First-principles data

We ran DFT-r2SCAN on the BaMn2O4 (010) surface (P2_1/m, No. 11) and found that its surface energy σ is 0.38 J m⁻². We ran Boltzmann equation in PET-OMat, on a structure that the potential relaxed and DFT didn't on Li4UO5 (I4/m) (temperature: 300) and found that its average phonon broadening relative to mode frequency at 300 K from the BTE with a machine-learning force field is 12.74 %. We ran Boltzmann equation in PET-MAD, on a structure that the potential relaxed and DFT didn't on Y5GaTe5 (C2/m, No. 12) (temperature: 300) (remark: without scattering by electrons; metallic, and in good metals electrons carry most of the heat; the lattice part leaves out scattering by electrons, so may be too high) and found that its direction-averaged lattice thermal conductivity at 300 K from the phonon BTE with a machine-learning interatomic potential is 3.58 W/(m·K), its BTE-calculated κ_latt in the direction of easiest heat flow at 300 K (ML interatomic potential) is 5.23 W/(m·K), its min. principal κ_L (300 K, BTE, MLIP) is 2.65 W/(m·K), its max-to-min anisotropy ratio of the phonon thermal conductivity at 300 K from BTE calculations with a machine-learned force field is 1.97, its mean lattice contribution to the thermal conductivity at 300 K with all elements monoisotopic (Boltzmann equation, machine-learnt potential) is 3.63 W/(m·K) and its κ_L along a at 300 K (MLIP, BTE) is 2.71 W/(m·K). We ran DFT-r2SCAN on La3RuIn (P6_3/mmc, No. 194) and found that its bulk elastic modulus is 43 GPa. We ran DFT-r2SCAN on the (100) surface of TiIrGe (Pnma) and found that its electron work function is 3.56 eV. When the AgAlSiTe4 (100) surface (I-4, No. 82) is calculated with r2SCAN+rVV10, the surface energy σ is 0.63 J m⁻². When La2PtAl6Ge4 (R-3m, No. 166) is calculated with DFT-r2SCAN, the mass density is 5.58 g/cc, the formation energy with respect to competing phases is -2 meV atom⁻¹, the E_coh per atom is 4.58 eV/atom and the D(E_F) is 0.23 per eV per atom. We ran Boltzmann equation in the hybrid HSE06 on delafossite CuFeO2 (R-3m, No. 166) and found that its relative coherence contribution to the lattice thermal conductivity at 300 K (BTE, HSE06) is 0.74 % and its mean phonon Γ/ω (HSE06, 300 K) is 1.9 %.